compound  space group  method  min. optical phonon freq. at Γ (imag. as negative) [cm^-1]
TlLi3  Fm-3m, #225  SOGGA  193.1